## rhombohedral ZnSiN₂ (R3m), +1.6% (0001) biaxial strain
GW (G0W0@PBE) results
calculated VBM–CBM gap: 1.75 eV

## Ga₃TeSeS, freestanding sheet, strained +3% along both in-plane axes
PBE results
CBM effective mass: 0.17 m_0

## orthorhombic TaNbO₅ (Pmn2₁)
PBE results
unit-cell parameter a: 3.858 Å
lattice parameter b: 3.950 Å
cell parameter along the c axis: 13.06 Å
density: 5.902 g/cm^3
nearest-neighbor distance averaged over all atoms: 1.885 Å

## HfNiSi2 (P4/mmm)
WC results
volume per atom: 13.9 A^3/atom

## hexagonal GaAs (P6₃/mmc)
PBE results
formation energy: -0.01 eV per atom
lab value: GaAs (F-43m): formation enthalpy -17.7 kcal/mol (298 K)

## CoPdO₂ delafossite
PBEsol results
density: 8.137 g/cm^3
nearest-neighbor distance averaged over all atoms: 2.062 Å
unit-cell parameter a: 2.732 Å
cell parameter along the c axis: 18.69 Å
average Pd-site bond length (6 nearest neighbors): 2.632 Å
lab value: a = 2.83, c = 17.743 Å (delafossite)

## rhombohedral Fe₂O₃ (R-3c)
PBE results
average DOS within approximately ±0.2 eV of the Fermi level: 0.802 states/eV per atom
spin polarisation of the electronic states near the Fermi level: -97.97 %
maximum atom-resolved spin moment: 0.945 μB
lab value: ordered moment 4.9 μB (α, for Fe)

## hexagonal EuTiGe₃O₉ (P-6c2)
PBE+U results
formation energy: -2.60 eV per atom

## tetragonal Tl₂Te₅ (I4/m)
revPBE results
remark: doubtful: the gap is so narrow that the bands may be inverted
CBM effective mass: 0.26 m_0

## MgO (R-3m), +1% biaxial strain in the (0001) plane
PET-MAD-S 1.6 (machine-learned potential) results
elastic strain energy: 2.361 meV atom⁻¹
avg. in-plane stress (+ = tension): 3.950 GPa

## tetragonal CoZnV₄O₈ (I-4)
PBE+U results
volume per atom: 11.2 A^3/atom

## tetragonal MoFe (P4/mmm)
r2SCAN results
net magnetic moment μ: 1.03 μB per atom

## rhombohedral Ag₂TaNbO₆ (R-3)
SevenNet-l3i5 (machine-learned potential) results
bulk modulus K: 167 GPa

## cubic Ti₂C
PET-OMAD-S (machine-learned potential) results
isotropic shear modulus μ (Hill approximation): 85.12 GPa
Young's modulus E in the Hill approximation: 211.7 GPa
stiffness matrix element C11: 198.4 GPa
stiffness matrix element C12: 107.2 GPa
stiffness matrix element C44: 129.1 GPa

## TaTeSe, freestanding sheet
LDA results
remark: doubtful
workfunction: 5.19 eV

## MoCo2Si (Fm-3m), on the lattice of CrCo2Si
WC results
net magnetic moment μ: 0.35 μB per atom

## rhombohedral Sc₂GaAlS₆ (R3), uniaxial strain ε = +1% along [0001]
B3LYP results
calculated VBM–CBM gap: 2.95 eV

## trigonal Al₆P₅As (P3m1), at 2 GPa
rSCAN results
orientationally averaged effective hole mass (harmonic average): 0.412 m_0

## tetragonal Sr₂HfSnO₆ (P4/mmm), initial structure: P4mm
HSE06@PBE results
calculated VBM–CBM gap: 4.47 eV

## rhombohedral ordered Ga₁.₅Al₀.₅O₃ (R3), uniaxial strain ε = -1.2% along [1-100]
PBEsol results
average strain perpendicular to the loading direction: 0.362 %

## Bi₃SbTe₆, freestanding sheet, strained +3% along both in-plane axes
PBE+D3 results
CBM effective mass: 0.09 m_0

## tetragonal NbNiAl₂ (I-4m2), uniaxial strain ε = -1% along [100]
MACE-MPA-0 (machine-learned potential) results
volume per atom: 14.9 A^3/atom

## Ag2CoP2O7 (C2/c)
PBE+U results
maximum atom-resolved spin moment: 2.730 μB

## tetragonal Ti₂CS₂ (I4/mmm), at 2 GPa
PBE+D3(BJ) results
unit-cell parameter a: 4.038 Å
cell parameter along the c axis: 9.721 Å
density: 3.600 g/cm^3
nearest-neighbor distance averaged over all atoms: 2.220 Å
shortest center-to-vertex distance in the C coordination polyhedron: 2.019 Å
longest C–X distance (X = first-shell neighbor): 2.019 Å